Simulation summary

Formula & System & Functional & Remark & High-frequency dielectric constant perpendicular to the c axis & ion-clamped dielectric constant parallel to c \\
\hline
wurtzite Al0.67Sc0.33N with Mg on 18.8% of the cation sites and compensating vacancies on 6.25% of the N sites & stress-free, one quasi-random Al23Sc16Mg9N45 cell & HSE06 hybrid DFT & the same calculation in r2SCAN+rVV10 missed its lab check & 4.70 & 4.98 \\